(111) facet of MgO, hydroxylated to 13.1 bridging OH per nm², surface Mg atom (bonded to 6 O; 1.1 Å below the surface's top heavy atom; one of 12 alike) by r²SCAN ΔSCF on r²SCAN+rVV10 geometries → Mg 2p3/2 core-level shift with respect to the substrate line 0.14 eV, initial-state term of ΔE$_B$(Mg 2p3/2) relative to the substrate line -0.08 eV, relaxation contribution to the Mg 2p3/2 chemical shift with respect to the substrate peak 0.22 eV